First-principles data

- AgCu5 (space group P4/mmm), at 10 gigapascals: r²SCAN+D3(BJ) average volume per atom 11.6 Å³ per atom
- BrClH2K4 (space group P2/m), (001) in-plane biaxial strain of +3%: GGA-PBEsol strain energy 3.807 meV atom⁻¹, half-trace of the in-plane stress tensor (compression negative) 0.707 GPa
- CHfMoN (space group Pmn2_1): r²SCAN+D3(BJ) average volume per atom 11.4 Å³ per atom
- Au2GeY3 (space group P4/mmm): GGA-PBEsol bulk modulus B 89 GPa
- AuBaSi (space group Pmma), constrained to the SrAuSi lattice: GGA-PBEsol ρ(300 K) 26.5 uOhm cm
- Mg2Si2Y (space group P4/mmm): mBEEF heat of formation -0.41 eV atom⁻¹
- AlAs3CdGeInSb (space group P1): HSE average volume per atom 26.8 Å³ per atom
- SnSi7 (space group P3m1), +1.2% biaxial strain in the (0001) plane: r²SCAN (remark: doubtful: the gap is so narrow that the bands may be crossed or inverted) calculated VBM–CBM gap 0.02 eV